DFT results

Q: What does DFT (LDA) give for a neutral Ag-on-Si antisite in La2Ag2SiSn in P3m1 (24-atom cell, from the pure elements) (remark: doubtful: it includes the strain energy of another functional's geometry)?
A: The formation energy is 1.0 eV.

Task: estimate the DFT-r2SCAN result for a neutral niobium-on-gallium antisite defect (Nb<sub>Ga</sub>) in trigonal TiNbGaC in P-3m1 (32-atom cell, μ<sub>i</sub> = μ<sub>i</sub>(pure element)).
Answer: formation energy 1.8 eV

Task: estimate the MACE-MPA-0+D3(BJ) (machine-learned potential) result for a neutral oxygen interstitial defect (O<sub>i</sub>) in orthorhombic ordered In<sub>0.875</sub>Al<sub>0.125</sub>P in Fmm2 (32-atom cell, μ<sub>i</sub> = μ<sub>i</sub>(pure element)).
Answer: formation energy -2.3 eV

Q: What does PET-OMAD-S (machine-learned potential) give for the neutral tellurium self-interstitial (Te<sub>i</sub>) in rhombohedral Zr<sub>4</sub>InTe<sub>8</sub> in R-3m (26-atom cell, μ<sub>i</sub> = μ<sub>i</sub>(pure element))?
A: The formation energy is 1.1 eV.

Task: estimate the MS0 result for a neutral boron vacancy (V<sub>B</sub>) (3-fold site) in orthorhombic caesium octahydrotriborate in Cmcm (72-atom cell, μ<sub>i</sub> = μ<sub>i</sub>(pure element)) (remark: doubtful: it includes the strain energy of another functional's geometry).
Answer: formation energy 3.0 eV

Q: What does DFT-PBEsol give for a neutral nickel vacancy (V<sub>Ni</sub>) (site 2 of 3) in tetragonal Fe<sub>4</sub>PtNi<sub>3</sub> in P4/mmm (32-atom cell, μ<sub>i</sub> = μ<sub>i</sub>(pure element))?
A: The formation energy is 2.0 eV.

Task: estimate the DFT-PBEsol result for a neutral palladium vacancy (V<sub>Pd</sub>) in orthorhombic Ba<sub>2</sub>PdSn<sub>3</sub> in Fmmm (24-atom cell, μ<sub>i</sub> = μ<sub>i</sub>(pure element)).
Answer: formation energy 1.3 eV

Q: What does DFT (LDA) give for a neutral phosphorus-on-antimony antisite defect (P<sub>Sb</sub>) (next to 3 Al and 1 In) in monoclinic In<sub>2</sub>Al<sub>5</sub>P<sub>4</sub>Sb<sub>3</sub> in Cm (70-atom cell, μ<sub>i</sub> = μ<sub>i</sub>(pure element)) (remark: doubtful: it includes the strain energy of another functional's geometry)?
A: The formation energy is -0.5 eV.

Task: estimate the optB88-vdW result for a neutral As vacancy in RbMnAs in P4/nmm (24-atom cell, from the pure elements) (remark: doubtful: it includes the strain energy of another functional's geometry).
Answer: formation energy 3.0 eV

Q: What does DFT-HSE06 give for a neutral vanadium-on-titanium antisite defect (site 1 of 2) in orthorhombic Ti<sub>3</sub>VN<sub>4</sub> in Cmmm (32-atom cell, μ<sub>i</sub> = μ<sub>i</sub>(pure element)) (remark: doubtful: it includes the strain energy of another functional's geometry)?
A: The formation energy is 1.6 eV.

Q: What does SCAN give for a neutral silicon vacancy (V<sub>Si</sub>) in cubic Cr<sub>6</sub>InSi in Pm-3 (32-atom cell, μ<sub>i</sub> = μ<sub>i</sub>(pure element)) (remark: doubtful: it includes the strain energy of another functional's geometry)?
A: The formation energy is 3.9 eV.

Task: estimate the DFT-HSE06 result for a neutral selenium vacancy (V<sub>Se</sub>) in orthorhombic yttrium selenide fluoride in Pnma (24-atom cell, μ<sub>i</sub> = μ<sub>i</sub>(pure element)) (remark: doubtful: it includes the strain energy of another functional's geometry).
Answer: formation energy 4.7 eV

Q: What does DFT-HSE06 give for a neutral gallium vacancy (V<sub>Ga</sub>) in tetragonal BaGaAl in P4/nmm (24-atom cell, μ<sub>i</sub> = μ<sub>i</sub>(pure element)) (remark: doubtful: it includes the strain energy of another functional's geometry)?
A: The formation energy is 2.1 eV.

Task: estimate the DFT-HSE06 result for a neutral nickel vacancy (V<sub>Ni</sub>) (6-fold site) in cubic NbNi<sub>5</sub> in F-43m (Nb-rich case, periodic cell with 24 atoms) (remark: doubtful: it includes the strain energy of another functional's geometry).
Answer: formation energy 1.2 eV

Task: estimate the r2SCAN+D3(BJ)-ATM+SOC result for a neutral tin vacancy (V<sub>Sn</sub>) (site 3 of 4) in trigonal Sn<sub>4</sub>PtS<sub>9</sub>Se in P3m1 (45-atom cell, μ<sub>i</sub> = μ<sub>i</sub>(pure element)) (remark: doubtful: it includes the strain energy of another functional's geometry).
Answer: formation energy 3.6 eV

Task: estimate the MS-PBEl result for a neutral carbon-on-nitrogen antisite defect (C<sub>N</sub>) in rhombohedral Nb<sub>6</sub>C<sub>3</sub>N in R3 (40-atom cell, μ<sub>i</sub> = μ<sub>i</sub>(pure element)) (remark: doubtful: it includes the strain energy of another functional's geometry).
Answer: formation energy 1.0 eV

Q: What does r2SCAN+D3(BJ)-ATM+SOC give for a neutral magnesium-on-zinc antisite defect (Mg<sub>Zn</sub>) (site 4 of 4) in rhombohedral MgCd<sub>2</sub>Zn<sub>4</sub>Te<sub>7</sub> in R3m (42-atom cell, μ<sub>i</sub> = μ<sub>i</sub>(pure element)) (remark: doubtful: it includes the strain energy of another functional's geometry)?
A: The formation energy is -1.1 eV.

Q: What does DFT-PBEsol give for the neutral magnesium self-interstitial (Mg<sub>i</sub>) in monoclinic MgCdZn<sub>3</sub>O<sub>5</sub> in Cm (30-atom cell, μ<sub>i</sub> = μ<sub>i</sub>(pure element))?
A: The formation energy is 0.2 eV.

Task: estimate the MACE-MPA-0 (machine-learned potential) result for a neutral carbon vacancy (Vac<sub>C</sub>) (next to 2 Hf, 3 Ta and 1 V) in monoclinic HfTa<sub>4</sub>VC<sub>4</sub> in P2/m (30-atom cell, μ<sub>i</sub> = μ<sub>i</sub>(pure element)).
Answer: formation energy 2.1 eV

Q: What does DFT-PBEsol give for a neutral Te vacancy in a sheet of Cr2PdTe6 (36-atom cell, from the pure elements)?
A: The formation energy is 1.3 eV.

Task: estimate the AM05 result for a neutral titanium vacancy (V<sub>Ti</sub>) (next to 6 Al and 6 Ti) in hexagonal Ti<sub>2</sub>Al in P-62m (Al-rich case, periodic cell with 36 atoms) (remark: doubtful: it includes the strain energy of another functional's geometry).
Answer: formation energy 2.6 eV

Q: What does DFT-HSE06 give for a neutral tin vacancy (V<sub>Sn</sub>) in cubic LiZrRhSn in F-43m (32-atom cell, μ<sub>i</sub> = μ<sub>i</sub>(pure element)) (remark: doubtful: it includes the strain energy of another functional's geometry)?
A: The formation energy is 5.3 eV.

Task: estimate the DFT-PBEsol result for a neutral indium-on-yttrium antisite defect (In<sub>Y</sub>) in cubic YIn<sub>7</sub> in Fm-3m (Y-rich case, periodic cell with 32 atoms).
Answer: formation energy 2.3 eV

Task: estimate the DFT-PBEsol result for a neutral hafnium vacancy (V<sub>Hf</sub>) in hexagonal HfSe in P6<sub>3</sub>/mmc (Se-rich case, periodic cell with 36 atoms).
Answer: formation energy -1.2 eV